## SrLaCu2Ga12 [#139]
DFT-PBEsol results
E_form: -0.37 eV atom⁻¹

## LaAl2SnSi [Cmcm]
hybrid DFT (HSE06) results
E_form: -0.30 eV atom⁻¹

## ScHf3C2S2 [#156]
r2SCAN+D3(BJ)-ATM+SOC results
remark: doubtful: it includes the strain energy of another functional's geometry
E_form: -1.60 eV atom⁻¹

## TiPtCuAl [#216]
hybrid DFT (HSE06) results
remark: doubtful: it includes the strain energy of another functional's geometry
E_form: -0.84 eV atom⁻¹